rhombohedral tantalum niobium molybdenum carbide Ta₂NbMoC₄ (R3m, no. 160) by PET-OMat-S (machine-learned potential) => formation energy per atom -0.4 eV per atom
Cd5SeTe4 (I4/mmm) by PBEsol => formation energy per atom -0.3 eV per atom
tetragonal hafnium titanium vanadium nitride Hf₂Ti₂VN₅ (I4/mmm, no. 139) by PBEsol => formation energy per atom -1.8 eV per atom
TaNbCN (R3m) by MACE-MPA-0 (machine-learned potential) => formation energy per atom -0.8 eV per atom
monoclinic tantalum palladium sulfide Ta₂PdS₆ (C2/m, no. 12) by PBEsol (remark: doubtful: it includes the strain energy of another functional's geometry) => formation energy per atom -0.9 eV per atom
rhombohedral indium gallium aluminum oxide In₂GaAlO₆ (R3, no. 146) by LDA (remark: doubtful: it includes the strain energy of another functional's geometry) => formation energy per atom -2.4 eV per atom
tetragonal lanthanum aluminum oxide LaAlO₃ (I4/mcm, no. 140) by PBEsol => formation energy per atom -3.5 eV per atom [observed: LaAlO3 (perovskite, R-3c): formation enthalpy -1801.6 kJ/mol (298 K)]
monoclinic lanthanum nickel boride La₈Ni₅B₁₂ (C2/m, no. 12) by PBE => formation energy per atom -0.1 eV per atom